r2SCAN gives LaAuCu4 in F-43m a bulk modulus of 115 GPa.

r2SCAN predicts that Fe6BSi2 in P-62m has a bulk modulus of 204 GPa.